{"compound": "Cs2HgF4", "space_group": "#139", "method": "DFT (LDA)", "E_f [eV atom⁻¹]": -2.40}
{"compound": "Ba2LaAg3O6", "space_group": "P4/mmm", "method": "MACE-MPA-0 (machine-learned potential)", "E_f [eV atom⁻¹]": -1.72}